Computed values

r²SCAN run on Si0.5Ge0.5(001)/SiO2 interface with Si0.5Ge0.5 pseudomorphically strained to Si, Si dangling bond (backed by two Si and one Ge, a model of the Pb1 centre) near the interface, 1.0 Å into the Si0.5Ge0.5 from interface 1, total charge 0, reaction: Si• + H2O → Si-OH + H (remark: one path at one site in one model; the released atom ends up bonded, not free; an end point may not be fully relaxed; not checked against measurements) finished: E_IS − E(DB⁰) − E(H2O, gas) = -0.33 eV, transition-state energy relative to the isolated neutral dangling bond and gas-phase H2O = 1.43 eV
r2SCAN+rVV10 run on model 2 of the SiO2/Si(001) interface, Si dangling bond (backed by three Si, a model of the Pb1 centre) near the interface, 1.1 Å into the Si from interface 2, total charge 0, reaction: Si• + H2O → Si-OH + H (remark: one path at one site in one model; the released atom ends up bonded, not free; not checked against measurements) finished: E_IS − E(DB⁰) − E(H2O, gas) = -0.21 eV, transition-state energy relative to the isolated neutral dangling bond and gas-phase H2O = 0.62 eV, relative energy of the final state (zero: separated neutral dangling bond and H2O gas molecule) = -0.09 eV